| Compound | Symmetry | System | Method | Remark | Result |
|---|---|---|---|---|---|
| bare (010) face of beta-phase Ga2O3 | - | top Ga atom (originally bonded to 3 O) carrying 2 acnac (the surface has 2 H on its O atoms; acnac = 4-iminopent-2-en-2-olate), in-plane supercell area: 1.37 nm2 | r2SCAN+rVV10 | the surface is metastable, as it has a lower form | Bader charge of the Ga atom 1.93 e; total Bader charge of the ligands -1.12 e; outward displacement of the Ga atom 1.91 Å; length of the Ga atom's shortest bond to the surface 1.80 Å; number of the Ga atom's remaining bonds to the surface 1 |
| tetragonal ordered Ge0.25Si0.75 | #115 | Ga_Si, ordered alloy, Wyckoff position 2g with 2 Si and 2 Ge neighbors at an average distance of 2.38 Å | r²SCAN | may be far off, from a poor partition | Bader charge of the Ga atom (defect charge -1) 0.27 e |
| ZrO2 | Pca21 | Ga on Zr's site | r²SCAN | this charge state isn't settled | Bader charge of the Ga atom (defect charge -3) 0.93 e |
| GaN(0001), with three F for every four top Ga atoms | - | top Ga atom (originally bonded to 3 N and 3 F), 1.40 nm² cell | r2SCAN+rVV10 | the polar slab has an unscreened field | Bader charge of the Ga atom 1.90 e; length of the Ga atom's shortest bond to the surface 1.98 Å |
| tetragonal barium titanate | #99 | Ga_Ba | r²SCAN | the perfect host is probably unstable at 0 K; this charge state isn't settled | Bader charge of the Ga atom (defect charge +1) 1.89 e; Bader charge of the Ga atom (defect charge -1) 0.78 e |
| GaF3(01-12) with one added GaF3 unit | - | added Ga atom (originally bonded to 6 F) carrying 1 hfac (the surface has 1 F fewer), 2.01 nm² cell | r2SCAN+rVV10 | - | Bader charge of the Ga atom 2.13 e; total Bader charge of the ligands -0.62 e; outward displacement of the Ga atom 0.92 Å; length of the Ga atom's shortest bond to the surface 1.87 Å; number of the Ga atom's remaining bonds to the surface 2 |
| clean AlN(11-20) | - | reaction Ga (adatom) + Al (top layer) → Ga (top layer) + Al (adatom) (incorporation of an adatom), 1.07 nm² cell | r2SCAN+rVV10 | includes a rearrangement of the surface | Bader charge of the Ga atom (as an adatom) 0.06 e; Bader charge of the Ga atom (in the top layer) 1.15 e |
| tetragonal PbTiO3 | P4mm | Ga on Pb's site | r²SCAN | - | Bader charge of the Ga atom (defect charge +1) 1.92 e; Bader charge of the Ga atom (defect charge -1) 0.81 e |
| 3C-silicon carbide | #216 | Ga_Si | r²SCAN | - | Bader charge of the Ga atom (defect charge -1) 1.31 e |